Sc5GaN6 (space group P2/m)
functional: rMS-RPBEl
remark: doubtful: it includes the strain energy of another functional's geometry
E_form: -1.46 eV/atom